Calculated properties

crystal, symmetry, system, theory, result
MoWScO6, P-31c, T/K = 600, r²SCAN+U, phonon frequency at which cumulative κ_lat reaches 50% of the total 59 1/cm; phonon frequency at which cumulative κ_lat reaches 90% of the total 183 1/cm
ordered MgSe0.8S0.2, Immm, -, DFT (r2SCAN), pressure derivative of the highest mode frequency 4.8 cm-1/GPa; mode Grüneisen parameter γ of the highest optical phonon 1.03; minimum of −∂ln ωi/∂ln V over modes with ωi ≥ 50 cm-1 0.1; K0 69 GPa